Simulation summary

1. C4 Sc1 Zr1 [P6/mmm]: r2SCAN meta-GGA calculated density 5.807 g/cm³, mean nearest-neighbor separation 1.923 Å, lattice constant a 2.820 Å, c-axis length 7.646 Å, average nearest-neighbor distance at the 3-coordinate C site 1.628 Å
2. SrMgPd2Hg [I-4m2]: r2SCAN meta-GGA calculated density 7.814 g/cm³, mean nearest-neighbor separation 2.817 Å, lattice constant a 4.283 Å, c-axis length 12.17 Å, average nearest-neighbor distance at the 4-coordinate Hg site 2.748 Å
3. Fe2 Ni3 Pd1 Re4 [P4mm]: DFT (PBEsol) calculated density 15.03 g/cm³, mean nearest-neighbor separation 2.533 Å, lattice constant a 3.064 Å, c-axis length 13.40 Å, average nearest-neighbor distance at the 14-coordinate Pd site 2.736 Å
4. Ir2 Ni1 Os1 Ta2 Zn2 [P-4m2]: DFT (PBEsol) calculated density 16.33 g/cm³, mean nearest-neighbor separation 2.640 Å, lattice constant a 4.134 Å, c-axis length 6.702 Å, average nearest-neighbor distance at the 12-coordinate Os site 2.758 Å
5. Ti2TaMo5 [P4/mmm]: r2SCAN meta-GGA calculated density 9.870 g/cm³, mean nearest-neighbor separation 2.742 Å, lattice constant a 6.335 Å, c-axis length 6.342 Å
6. TaV2Ni6Hg3 [Cmmm]: r2SCAN meta-GGA calculated density 12.20 g/cm³, mean nearest-neighbor separation 2.519 Å, lattice constant a 4.305 Å, lattice parameter b 12.90 Å, c-axis length 6.062 Å, average nearest-neighbor distance at the 12-coordinate Hg site 2.872 Å
7. C14H10N4S4 [C2/m]: r2SCAN+D3(BJ) calculated density 1.735 g/cm³, mean nearest-neighbor separation 1.203 Å, lattice constant a 27.46 Å, lattice parameter b 3.237 Å, c-axis length 7.935 Å, β angle of the conventional unit cell 100.2 °
8. Co1 Fe7 [Fm-3m]: r2SCAN meta-GGA calculated density 7.826 g/cm³, mean nearest-neighbor separation 2.565 Å, lattice constant a 7.255 Å, average nearest-neighbor distance at the 12-coordinate Fe site 2.565 Å
9. H6 Pb2 Zn1 [P21/c]: r2SCAN+rVV10 calculated density 6.181 g/cm³, mean nearest-neighbor separation 1.817 Å, lattice constant a 4.528 Å, lattice parameter b 7.340 Å, c-axis length 8.021 Å, β angle of the conventional unit cell 101.7 °
10. C3 Mo1 Nb1 Si1 [P3m1], P3m1 chemical order, 21% hetero-pairs: r2SCAN meta-GGA calculated density 5.616 g/cm³, mean nearest-neighbor separation 1.969 Å, lattice constant a 3.236 Å, c-axis length 33.00 Å
11. monoclinic manganese metagermanate, spin-unpolarized: r2SCAN meta-GGA calculated density 4.923 g/cm³, mean nearest-neighbor separation 1.860 Å; vs experiment: MnGeO3 (orthopyroxene (enstatite type), Pbca): density 4.777 g/cm³ (X-ray lattice constants)
12. V [Fm-3m]: r2SCAN meta-GGA calculated density 6.147 g/cm³, mean nearest-neighbor separation 2.690 Å, lattice constant a 3.804 Å, shortest interatomic distance involving V 2.690 Å; vs experiment: V (cubic, Im-3m): density 6110 kg/m³ (298 K)